| formula | system | method | remark | Eth (thermochemical, 0 K) [eV] |
|---|---|---|---|---|
| the gas-phase ion-pair formation e⁻ + Zn(OH) → Zn⁺ + OH⁻ + e⁻ | - | r²SCAN-D4//ωB97X-D3(BJ) | not checked against measurements | 9.74 |
| the gas-phase dissociative electron attachment e⁻ + SiH(OEt) → SiH + OEt⁻ | - | PBE0-D3(BJ)//ωB97X-D3(BJ) | not checked against measurements | 2.94 |
| gas-phase dissociative ionization e⁻ + SiMe(OMe)2 → SiMe(OMe)⁺ + OCH3 + 2 e⁻ | - | B2GP-PLYP-D3(BJ)//ωB97X-D3(BJ) | not checked against measurements | 11.17 |
| electron-induced cleavage of a free MoO2(OH) molecule into neutral MoO2, the OH⁺ fragment ion and 2 outgoing electrons | - | ωB97M-V//ωB97X-D3(BJ) | not checked against measurements | 17.83 |
| the gas-phase dissociative electron attachment e⁻ + WHCl3 → WHCl2 + Cl⁻ | - | PBE0-D3(BJ)//ωB97X-D3(BJ) | not checked against measurements | 0.76 |
| the gas-phase ion-pair formation e⁻ + FCN → CF⁻ + N⁺ + e⁻ | parent molecule: cyanogen fluoride | PBE0-D3(BJ)//ωB97X-D3(BJ) | not checked against measurements | 21.39 |
| the gas-phase dissociative electron attachment e⁻ + SiI(OMe)2 → Si(OMe)2 + I⁻ | - | r²SCAN-D4//ωB97X-D3(BJ) | not checked against measurements | -1.37 |
| gas-phase ion-pair formation e⁻ + PGMEA → CH3OCH2CHCH3⁺ (rearranged) + OAc⁻ + e⁻ | parent molecule: 1-methoxy-2-propyl acetate | ωB97M-V//ωB97X-D3(BJ) | not checked against measurements | 6.54 |